Formula & Space group & Theory & Remark & Result \\
\hline
Tb3Ga5O12 & Ia-3d & PBEsol+SOC & - & maximum site-projected spin moment 5.753 μ_B; maximum absolute local orbital moment 1.608 μ_B \\
Ge2BiO3 & No. 12 & TPSS & doubtful: it includes the strain energy of another functional's geometry & E_form -1.1 eV per atom \\
Zr2IrCo & No. 123 & PET-OMat-S (machine-learned potential) & - & E_form -0.6 eV per atom \\
V2NbGe2 & No. 127 & PBEsol & - & E_form -0.3 eV per atom \\